amorphous gallium zinc oxide (Ga:Zn = 1:2 in atomic ratio) with interstitial fluorine, site where it relaxes to a fluoride ion in the -1 charge state, d(F–Ga) = 1.92 Å, d(F–Zn) = 2.25, 2.31 Å, E$_{F}$ = E$_{C}$, μ_F = ½E(F$_{2}$) by HISS (remark: a learned potential made the glass; not checked against measurements; one site in one model; includes a lasting rearrangement of the glass) → formation energy of the defect in the -1 charge state -3.67 eV
interstitial H near the interface of Hf$_{0.5}$Zr$_{0.5}$O$_{2}$/SiO$_{2}$ on Si(001), 2.3 Å into the amorphous Hf0.5Zr0.5O2 from interface 2, the first interface of SiO2 with Hf0.5Zr0.5O2, bonded to 1 O at charge +1, bonded to 2 Hf at charge -1, Fermi level at the VBM of Si, against H2 molecules by DFT-HSE06 (remark: one site in one model; includes a wider rearrangement of the stack; not converged with the cell's size; not checked against measurements) → formation energy, charge state +1 -1.15 eV
an O vacancy near the interface of amorphous La2O3 on amorphous HfO2, 1.2 Å into the amorphous HfO2 from interface 2, at a site bonded to 3 Hf + 1 La, Fermi level at the VBM of amorphous La2O3, against O2 molecules by DFT-HSE06 (remark: one site in one model; not checked against measurements) → formation energy, charge state +1 2.40 eV, formation energy, charge state 0 6.26 eV
CH2CHCC adsorbed on Si/Ti-terminated C54-TiSi2(131) (axes a < b < c) by r2SCAN+rVV10//rev-vdW-DF2 (remark: the same calculation in rev-vdW-DF2 missed its lab check) → ΔE$_{form}$ (ref. CH$_{4}$(g) and H$_{2}$(g)) 4.49 eV